Calculated properties

According to r²SCAN+rVV10, a freestanding (100)-oriented Hf0.5Zr0.5O2 thin film 8 cation layers thick, cut from the ferroelectric orthorhombic Pca2_1 phase (polarization along c, alternating Hf and Zr planes, 2 O per 26 Å² cell on each surface replaced by 2 F each) (remark: not checked against measurements) has a distance between cation planes 1 and 2, counting from the positively polarised side of 2.647 Å, a distance between cation planes 2 and 3, counting from the positively polarised side of 2.625 Å, a distance between cation planes 3 and 4, counting from the positively polarised side of 2.625 Å, a distance between cation planes 4 and 5, counting from the positively polarised side of 2.625 Å, a distance between cation planes 5 and 6, counting from the positively polarised side of 2.625 Å and a distance between cation planes 6 and 7, counting from the positively polarised side of 2.625 Å.